First-principles data

Compound, Symmetry, System, Method, Remark, Result
Br2 Cl4 Cs2 Ru1, I4/mmm, -, PBEsol, -, Voigt-Reuss-Hill Poisson ratio ν_VRH 0.276; longitudinal sound speed in the polycrystalline material 2.214 km/s; polycrystalline shear wave velocity 1.231 km/s; Debye temperature (elastic) 131.3 K
Pd4 Ru2 Sc3 Zr3, I4/mmm, -0.8% biaxial strain in the (110) plane, r2SCAN, without LO-TO splitting, highest optical phonon frequency at Γ 267 cm^-1
ordered Mg₀.₂Hg₀.₄Zn₀.₄Se, I-4m2, -, r2SCAN, -, cell volume per atom 26.0 Å³/atom
Ru2 Sc1 Zr1, Fm-3m, -, HSE06, doubtful: it includes the strain energy of another functional's geometry, ΔH_f -0.87 eV/atom
Bi1 Cs2 F5 O1, I4mm, -, PBEsol, without LO-TO splitting, highest optical phonon frequency at Γ 671 cm^-1
Ir2 Si2 Sr1, I4/mmm, -, OFR2, -, electronic density of states near the Fermi level (within about 0.2 eV) 0.262 states/eV per atom
Cr1 Fe1 V4, P4/mmm, -1% biaxial strain in the (001) plane, r2SCAN, -, cell volume per atom 12.1 Å³/atom
C1 Fe3 Pd1, Pm-3m, -, HISS, -, electronic density of states near the Fermi level (within about 0.2 eV) 0.318 states/eV per atom; spin polarization P close to the Fermi level -73.71 %; largest atomic spin magnetic moment 3.359 μ_B
C1 Sc3, P6₃/mcm, -, SevenNet-0 (machine-learned potential), without LO-TO splitting, highest optical phonon frequency at Γ 482 cm^-1
La3AuN3, P4/mmm, -, PET-OMat-S (machine-learned potential), -, shear modulus (VRH average) 57.20 GPa; Young's modulus (Voigt–Reuss–Hill average) 146.8 GPa; second-order elastic constant C11 172.6 GPa; second-order elastic constant C12 80.59 GPa; second-order elastic constant C13 64.43 GPa; second-order elastic constant C33 260.2 GPa
ordered YHf₀.₅Ti₁.₅Ir₂, C222, +1.6% uniaxial strain along [100], r2SCAN, without LO-TO splitting, highest optical phonon frequency at Γ 321 cm^-1
Hf2 S6 Ti1, P-3m1, +1% biaxial strain in the (0001) plane, rVV10, -, cell volume per atom 22.0 Å³/atom